Computed values

We ran r2SCAN+D3(BJ) on the P_S defect (site 4 of 4) in Hf2SnS4Se2 (No. 156) (1-in-16 replacement) and found that its substitution energy is 2.88 eV.

We ran r2SCAN meta-GGA on a (100)-oriented surface of FeRh2Ge (No. 139) (d_slab = 7.9 Å) and found that its work function is 4.56 eV.